DFT results

When Am2O7Ta2 (Fd-3m) is calculated with DFT (r2SCAN), the mean atoms-in-molecules (AIM) charge on Am is 1.75 e, the mean atoms-in-molecules (AIM) charge on Ta is 2.92 e and the mean atoms-in-molecules (AIM) charge on O is -1.33 e. We ran DFT (r2SCAN) on O3SeZn (Pbca) and found that its mean atoms-in-molecules (AIM) charge on Zn is 1.40 e, its mean atoms-in-molecules (AIM) charge on Se is 2.10 e and its mean atoms-in-molecules (AIM) charge on O is -1.17 e. We ran DFT (r2SCAN) on Fe4Nb4Si7 (I4/mmm) and found that its mean atoms-in-molecules (AIM) charge on Nb is 1.01 e, its mean atoms-in-molecules (AIM) charge on Fe is -0.33 e and its mean atoms-in-molecules (AIM) charge on Si is -0.39 e. When AgAu2Ca4 (Cm) is calculated with DFT (r2SCAN), the mean atoms-in-molecules (AIM) charge on Ca is 1.32 e, the mean atoms-in-molecules (AIM) charge on Ag is -1.60 e and the mean atoms-in-molecules (AIM) charge on Au is -1.84 e. We ran r2SCAN+rVV10 on Cs2AgVSe4 (Fddd) and found that its mean atoms-in-molecules (AIM) charge on Cs is 0.80 e, its mean atoms-in-molecules (AIM) charge on Ag is 0.25 e, its mean atoms-in-molecules (AIM) charge on V is 1.43 e and its mean atoms-in-molecules (AIM) charge on Se is -0.82 e. We ran DFT (r2SCAN) on AuCu3Ge4Sr2 (P-4m2) and found that its mean atoms-in-molecules (AIM) charge on Sr is 1.39 e, its mean atoms-in-molecules (AIM) charge on Cu is -0.22 e, its mean atoms-in-molecules (AIM) charge on Au is -0.83 e and its mean atoms-in-molecules (AIM) charge on Ge is -0.32 e. We ran DFT (r2SCAN) on SbTiZr (Pnma) and found that its mean atoms-in-molecules (AIM) charge on Zr is 1.15 e, its mean atoms-in-molecules (AIM) charge on Ti is 0.78 e and its mean atoms-in-molecules (AIM) charge on Sb is -1.93 e. When AuCaIn (Pnma) is calculated with DFT (r2SCAN), the mean atoms-in-molecules (AIM) charge on Ca is 1.41 e, the mean atoms-in-molecules (AIM) charge on Au is -1.47 e and the mean atoms-in-molecules (AIM) charge on In is 0.06 e. We ran DFT (r2SCAN) on NiRu5V4 (P4/mmm) and found that its mean atoms-in-molecules (AIM) charge on V is 1.14 e, its mean atoms-in-molecules (AIM) charge on Ni is -0.08 e and its mean atoms-in-molecules (AIM) charge on Ru is -0.90 e. When Ni4P2Tm (P4_2/mnm) is calculated with DFT (r2SCAN), the mean atoms-in-molecules (AIM) charge on Tm is 1.68 e, the mean atoms-in-molecules (AIM) charge on Ni is -0.01 e and the mean atoms-in-molecules (AIM) charge on P is -0.82 e. We ran r2SCAN+rVV10 on Au2Se4SiSr (I222) and found that its mean atoms-in-molecules (AIM) charge on Sr is 1.58 e, its mean atoms-in-molecules (AIM) charge on Au is -0.04 e, its mean atoms-in-molecules (AIM) charge on Si is 2.13 e and its mean atoms-in-molecules (AIM) charge on Se is -0.91 e. When IrMo5V6 (Immm) is calculated with DFT (r2SCAN), the mean atoms-in-molecules (AIM) charge on V is 0.77 e, the mean atoms-in-molecules (AIM) charge on Mo is -0.54 e and the mean atoms-in-molecules (AIM) charge on Ir is -1.94 e. We ran r2SCAN+U on Mo2Ni3O11Te (C2/m) and found that its mean atoms-in-molecules (AIM) charge on Ni is 1.41 e, its mean atoms-in-molecules (AIM) charge on Mo is 2.83 e, its mean atoms-in-molecules (AIM) charge on Te is 2.36 e and its mean atoms-in-molecules (AIM) charge on O is -1.11 e. When Hf2Ni9Sc (P4/mmm) is calculated with DFT (r2SCAN), the mean atoms-in-molecules (AIM) charge on Sc is 1.51 e, the mean atoms-in-molecules (AIM) charge on Hf is 1.59 e and the mean atoms-in-molecules (AIM) charge on Ni is -0.52 e. When BiPaSe4 (P2/m) is calculated with r2SCAN+rVV10, the mean atoms-in-molecules (AIM) charge on Bi is 1.17 e, the mean atoms-in-molecules (AIM) charge on Pa is 2.15 e and the mean atoms-in-molecules (AIM) charge on Se is -0.83 e. We ran DFT (r2SCAN) on Pd15SbSn4 (P4/mmm) and found that its mean atoms-in-molecules (AIM) charge on Pd is -0.27 e, its mean atoms-in-molecules (AIM) charge on Sn is 0.86 e and its mean atoms-in-molecules (AIM) charge on Sb is 0.66 e.